DFT results

1. Ba2PCl (R-3m): HSE06 calculated Eg^dir 1.822 eV
2. YPdAs (F4̄3m): r2SCANh calculated Eg^dir 1.016 eV